Simulation summary

HfMoO4 (I41/amd)
functional: r2SCAN+U
mean atoms-in-molecules (AIM) charge on Hf: 2.77 e
mean atoms-in-molecules (AIM) charge on Mo: 2.38 e
mean atoms-in-molecules (AIM) charge on O: -1.29 e

LaYScZn (P4mm)
functional: r²SCAN
nearest-neighbour Sc–Zn distance: 2.91 Å
nearest-neighbour Y–Zn distance: 3.12 Å
nearest-neighbour La–Sc distance: 3.51 Å